Formula & Space group & Functional & Result & measured \\
\hline
chalcostibite CuSbS2 & Pnma & HSE & heat of formation -0.30 eV atom⁻¹ & formation enthalpy -119 kJ/mol, or -0.308 eV/atom (298 K, EMF) \\
FrCdP & No. 129 & PET-MAD-S 1.6+D3(BJ) (machine-learned potential) & elastic stiffness c44 15.89 GPa; Poisson's ratio (Hill) 0.282; polycrystalline longitudinal sound velocity 2.863 km s⁻¹; transverse elastic wave velocity in the polycrystal 1.577 km s⁻¹; elastic Debye temperature θD 166.8 K & - \\